DFT results

Task: estimate the GGA-PBEsol result for copper substituted for silicon at the (114)[1-10] symmetrical tilt grain boundary in C11b-structured WSi2 (A = 0.82 nm² per solute) (remark: not checked against measurements).
Answer: Rice-Wang change in the work of separation per solute atom (negative if embrittling) (solute left where the cleavage finds it) 0.70 eV

Q: What does r²SCAN give for S at the Ru(0001)/TiN(111) coincidence interface with Ti-terminated TiN (A = 1.01 nm² per solute, coincidence lattice of 16:13 surface meshes, azimuthal rotation 13.9°, TiN strained by 0.3% and 0.3%) (remark: this method missed its lab check; an idealized interface, with no sites tried inside the TiN; the conductor would break within itself first)?
A: The Rice-Wang change in the work of separation per solute atom (negative if embrittling) (solute on the Ru fracture surface) is -2.91 eV and the change in the work of separation per area (solute on the Ru fracture surface) is -0.46 J/m².

Task: estimate the GGA-PBEsol result for S substituting for Ni at the NiAl(110)/Ta-terminated WC-type TaN(0001) coincidence interface (A = 1.51 nm² per solute, coincidence lattice of 13:20 surface meshes, azimuthal rotation 16.1°, TaN strained by 1.5% and -0.6%) (remark: the same calculation in r2SCAN missed its lab check; an idealized interface, with no sites tried inside the TaN; the conductor would break within itself first).
Answer: Rice-Wang change in the work of separation per solute atom (negative if embrittling) (solute on the TaN fracture surface) -3.01 eV

Task: estimate the RPBE result for Si substituting for Ni at the Σ9 (221)[1-10] symmetric tilt grain boundary in CsCl-type NiAl (one solute atom per 0.74 nm²) (remark: not checked against measurements; the cut leaves faces that lie above the crystal's plain ones).
Answer: Rice-Wang change in the work of separation per solute atom (negative if embrittling) (solute at its most stable site on either fracture surface) -0.96 eV

Q: What does RPBE+D4 give for O at the coincidence interface between Ru(0001) and bilayer graphene (one solute atom in 0.82 nm², cells matched 13:16 at the surfaces, in-plane twist 13.9°, graphene strains -1% and -1%) (remark: the same calculation in r2SCAN missed its lab check; an idealized interface, with no sites tried inside the graphene)?
A: The Rice-Wang change in the work of separation per solute atom (negative if embrittling) (solute on the graphene fracture surface) is 2.94 eV.

Q: What does r²SCAN give for S substituting for Cu at the coincidence interface of Al-terminated θ-CuAl2(001) with TiN(001) (A = 0.72 nm² per solute, coincidence lattice of 1:4 surface meshes, azimuthal rotation 0°, TiN strained by 0.3% and 0.3%) (remark: this method missed its lab check; an idealized interface, with no sites tried inside the TiN)?
A: The Rice-Wang change in the work of separation per solute atom (negative if embrittling) (solute on the TiN fracture surface) is -0.27 eV and the change in the work of separation per area (solute on the TiN fracture surface) is -0.06 J/m².

Q: What does GGA-PBEsol give for C substituting for Si at the coincidence interface of tetragonal WSi2(110) with Si-terminated 3C-SiC(111) (A = 0.71 nm² per solute, coincidence lattice of 4:9 surface meshes, azimuthal rotation 0.2°, SiC strained by -1.7% and -2.5%) (remark: the same calculation in r2SCAN missed its lab check; an idealized interface, with no sites tried inside the SiC; a lower, rearranged form isn't counted)?
A: The Rice-Wang change in the work of separation per solute atom (negative if embrittling) (solute on the WSi2 fracture surface) is -0.22 eV.

Task: estimate the r²SCAN result for N at the Rh(111)/TaN(0001) coincidence interface with Ta-terminated WC-type TaN (A = 1.00 nm² per solute, coincidence lattice of 16:13 surface meshes, azimuthal rotation 13.9°, TaN strained by 1.5% and 1.5%) (remark: this method missed its lab check; an idealized interface, with no sites tried inside the TaN; the host has moments that may be an artifact; the conductor would break within itself first).
Answer: Rice-Wang change in the work of separation per solute atom (negative if embrittling) (solute on the TaN fracture surface) -2.35 eV and change in the work of separation per area (solute on the TaN fracture surface) -0.38 J/m²